Computed values

Compound & Case & Theory & Remark & Electron affinity (EA) [eV] \\
\hline
Ga6 Se1 Te5 & 2D form & r²SCAN+D3(BJ)-ATM & doubtful & 3.5 \\